r2SCAN+U predicts that dugganite-type Pb3Mn3TeO14P2 has a size of the spin moment per manganese atom with spin-orbit interaction included of 4.06 μB and a net spin magnetic moment including spin–orbit interaction of 5.00 μB per formula unit.